With optB88-vdW//rev-vdW-DF2, we obtain for the elementary step Rh(cyclo[CCHCHCHCH])(ads) → Rh(ads) + cyclo[CCHCHCHCH](ads) on the Rh(111) surface (remark: the same calculation in rev-vdW-DF2 missed its lab check) an E$_{a}$ from the adsorbed reactant of 0.87 eV. With RPBE//rev-vdW-DF2, we obtain for the reaction Ta(NH)Br4* → TaNBr4* + H* on N-terminated ε-TaN(10-11) an E$_{a}$ from the adsorbed reactant of 0.95 eV. With r2SCAN+rVV10//rev-vdW-DF2, we obtain for CH$_{2}$OH* dissociation to CHOH* + H* on Si-terminated RhSi(011), a MnP-type structure indexed with b < a < c (remark: the same calculation in rev-vdW-DF2 missed its lab check) an E$_{a}$ from the adsorbed reactant of 0.86 eV. Calculations on the reaction O2* → 2 O* on Ir(111) precovered with 9.7 O per nm² (1.03 nm² cell) with rev-vdW-DF2 (remark: this method missed its lab check on clean surfaces' barriers; the layer rearranges into a higher form than its reference, and a lower one may exist; the barrier may be too high, as the path starts above the reactants' lowest state; the search may have missed a lower arrangement of the layer) yield an E$_{a}$ from the adsorbed reactant of 0.36 eV. Calculations on C$_{2}$H$_{5}$* dissociation into CH$_{3}$* and CH$_{2}$* on the Al/Co-terminated CoAl(110) surface with rev-vdW-DF2 (remark: this method missed its lab check) yield an E$_{a}$ from the adsorbed reactant of 1.11 eV. With optB88-vdW//rev-vdW-DF2, we obtain for the reaction CCCC* → CCC* + C* on Al/Sc-terminated Al3Sc(111) (remark: the same calculation in rev-vdW-DF2 missed its lab check) an E$_{a}$ from the adsorbed reactant of 1.34 eV. Calculations on the dissociation of adsorbed CH$_{3}$NH into adsorbed CH$_{3}$ and NH on the Si-terminated (112) surface of tetragonal WSi$_{2}$ with RPBE//rev-vdW-DF2 (remark: the surface itself rearranges) yield an E$_{a}$ from the adsorbed reactant of 2.57 eV. With r2SCAN+rVV10//rev-vdW-DF2, we obtain for the reaction NH3* → NH2* + H* on Al/Ir-terminated IrAl(110) (remark: the same calculation in rev-vdW-DF2 missed its lab check) an E$_{a}$ from the adsorbed reactant of 1.24 eV and an E$_{TS}$ relative to the gas-phase reactant of 0.13 eV. Calculations on Ir(CH$_{2}$CHCH$_{2}$)(CH$_{2}$CCH$_{2}$)* decomposition to Ir(CH$_{2}$CHCH$_{2}$)* + CH$_{2}$CCH$_{2}$* on an Si-terminated IrSi(011) slab with axes labelled so that b < a < c with rev-vdW-DF2 (remark: this method missed its lab check) yield an E$_{a}$ from the adsorbed reactant of 0.86 eV. With optB88-vdW//rev-vdW-DF2, we obtain for the reaction Ti(CH3NCH2)(N(CH3)2)Cl2* → Ti(N(CH3)2)Cl2* + CH3NCH2* on N/Ti-terminated TiN(100) (remark: the same calculation in rev-vdW-DF2 missed its lab check) an E$_{a}$ from the adsorbed reactant of 1.08 eV. With rev-vdW-DF2, we obtain for hydrogen loss from adsorbed SiH$_{4}$ (SiH$_{4}$* → SiH$_{3}$* + H*) on the Ni/Si-terminated NiSi(010) slab with bulk axes b < a < c (remark: this method missed its lab check) an E$_{a}$ from the adsorbed reactant of 0.13 eV and an E$_{TS}$ relative to the gas-phase reactant of -0.67 eV. Calculations on the reaction C2H4* → 2 CH2* on Mo(321) with r2SCAN+rVV10//rev-vdW-DF2 (remark: the same calculation in rev-vdW-DF2 missed its lab check) yield an E$_{a}$ from the adsorbed reactant of 0.86 eV and an E$_{TS}$ relative to the gas-phase reactant of -1.23 eV. Calculations on C$_{2}$H$_{5}$* → CH$_{3}$CH* + H* on C49 TiSi$_{2}$(021) (Si-terminated, a < c < b setting) with rev-vdW-DF2 (remark: this method missed its lab check) yield an E$_{a}$ from the adsorbed reactant of 0.94 eV. With rev-vdW-DF2, we obtain for splitting of chemisorbed CH$_{3}$I into adsorbed CH$_{3}$ and an iodine adatom on Si-terminated CoSi$_{2}$(111) (remark: this method missed its lab check) an E$_{a}$ from the adsorbed reactant of 0.72 eV and an E$_{TS}$ relative to the gas-phase reactant of 0.27 eV. With RPBE//rev-vdW-DF2, we obtain for conversion of the ring species cyclo[C(CH$_{2}$)CHCHCHCH]* to cyclo[C(CH)CHCHCHCH]* with release of H* onto Ru(0001) an E$_{a}$ from the adsorbed reactant of 0.84 eV and an E$_{TS}$ relative to the gas-phase reactant of -1.20 eV. With optB88-vdW//rev-vdW-DF2, we obtain for the cyclo[CH(SiI$_{3}$)CHCHCHCH](a) → cyclo[CH(SiI$_{2}$)CHCHCHCH](a) + I(a) step on a NiSi$_{2}$(111) slab with Si termination (remark: the same calculation in rev-vdW-DF2 missed its lab check) an E$_{a}$ from the adsorbed reactant of 0.67 eV and an E$_{TS}$ relative to the gas-phase reactant of -1.13 eV. Calculations on ligand dissociation on Al/Rh-terminated RhAl(110) (*Al(CH$_{3}$CH(CH$_{2}$)CH$_{3}$)(Cp) → *Al(Cp) + *CH$_{3}$CH(CH$_{2}$)CH$_{3}$) with rev-vdW-DF2 (remark: this method missed its lab check) yield an E$_{a}$ from the adsorbed reactant of 1.06 eV. With rev-vdW-DF2, we obtain for the reaction SiIN(CH3)2* → SiN(CH3)2* + I* on Si-terminated Mo3Si(110) (remark: this method missed its lab check) an E$_{a}$ from the adsorbed reactant of 0.24 eV. With r2SCAN+rVV10//rev-vdW-DF2, we obtain for the reaction Mo(NH)F* → MoNF* + H* on Mo/N-terminated β-Mo2N(001) (remark: the same calculation in rev-vdW-DF2 missed its lab check) an E$_{a}$ from the adsorbed reactant of 1.23 eV. With r2SCAN+rVV10//rev-vdW-DF2, we obtain for the reaction Ta(N(CH3)2)2* → Ta(CH3NCH2)(N(CH3)2)* + H* on Si-terminated TaSi2(10-12) (remark: the same calculation in rev-vdW-DF2 missed its lab check; the barrier may be too low, as DFT didn't follow the whole path) an E$_{a}$ from the adsorbed reactant of 1.26 eV. With rev-vdW-DF2, we obtain for C–H bond cleavage in chemisorbed CH, leaving C and H adatoms on W(110) (remark: this method missed its lab check) an E$_{a}$ from the adsorbed reactant of 1.28 eV. Calculations on the Cl-loss step HfNCl(a) → HfN(a) + Cl(a) on the Hf/N-terminated HfN(100) slab with RPBE//rev-vdW-DF2 (remark: the program warned about an electronic state) yield an E$_{a}$ from the adsorbed reactant of 0.66 eV. With optB88-vdW//rev-vdW-DF2, we obtain for the reaction Al(CH3CH(CH2)CH3)2(hfac)* → Al(CH3CH(CH2)CH3)2* + hfac* on Al-terminated θ-CuAl2(001) (hfac: hexafluoroacetylacetonate) (remark: the same calculation in rev-vdW-DF2 missed its lab check; DFT didn't follow the whole path) an E$_{a}$ from the adsorbed reactant of 0.84 eV and an E$_{TS}$ relative to the gas-phase reactant of -2.16 eV. Calculations on splitting of chemisorbed RuH(PF$_{3}$)$_{2}$ into adsorbed Ru(PF$_{3}$)$_{2}$ and a hydrogen adatom on Al-terminated RuAl(100) with optB88-vdW//rev-vdW-DF2 (remark: the same calculation in rev-vdW-DF2 missed its lab check) yield an E$_{a}$ from the adsorbed reactant of 0.93 eV. Calculations on AlH(CH$_{3}$)$_{2}$* dissociation into AlH(CH$_{3}$)* and CH$_{3}$* on the Al/Ni-terminated NiAl(110) surface with r2SCAN+rVV10//rev-vdW-DF2 (remark: the same calculation in rev-vdW-DF2 missed its lab check) yield an E$_{a}$ from the adsorbed reactant of 0.31 eV and an E$_{TS}$ relative to the gas-phase reactant of -1.78 eV. Calculations on the reaction CH3CH2C* → CH3CHC* + H* on Al-terminated γ-TiAl(110) with RPBE//rev-vdW-DF2 yield an E$_{a}$ from the adsorbed reactant of 1.06 eV. With RPBE//rev-vdW-DF2, we obtain for the dissociation of adsorbed Ru(OH) into adsorbed RuO and adsorbed H on the Ru/Si-terminated (110) surface of CsCl-type RuSi an E$_{a}$ from the adsorbed reactant of 1.68 eV. Calculations on the reaction MoCl* → Mo* + Cl* on Si-terminated tetragonal MoSi2(112) precovered with 7.3 Si per nm² (supercell area of 1.24 nm²) with r2SCAN+rVV10//rev-vdW-DF2 (remark: the same calculation in rev-vdW-DF2 missed its lab check on clean surfaces' barriers; the surface itself rearranges; the layer rearranges into a higher form than its reference, and a lower one may exist; the saddle has no imaginary mode on a rigid slab; the search may have missed a lower arrangement of the layer) yield an E$_{a}$ from the adsorbed reactant of 0.22 eV. With RPBE//rev-vdW-DF2, we obtain for Ta(CH$_{3}$O)$_{4}$* → Ta(CH$_{3}$O)$_{3}$* + CH$_{3}$O* on Al-terminated Al$_{3}$Ta(110) an E$_{a}$ from the adsorbed reactant of 0.64 eV. Calculations on splitting of chemisorbed AlH$_{2}$I into adsorbed AlH$_{2}$ and an iodine adatom on Al-terminated Al$_{3}$Ti(110) with RPBE//rev-vdW-DF2 yield an E$_{a}$ from the adsorbed reactant of 0.24 eV and an E$_{TS}$ relative to the gas-phase reactant of -1.26 eV.